PBE run on Ag6SiCrO8 (space group R3), on the lattice of Ag6SiMoO8 (remark: doubtful) finished: computed minimum direct band gap = 1.081 eV
HSE06 run on MgZn3S2Se2 (space group P3m1), -2.25% uniaxial strain along [0001] finished: computed minimum direct band gap = 2.681 eV
PBEsol run on BiSb3Se6, 2D sheet finished: computed minimum direct band gap = 0.906 eV
PBE0@PBE run on Al3Ga2BN6 (space group Cm, no. 8) finished: computed minimum direct band gap = 5.079 eV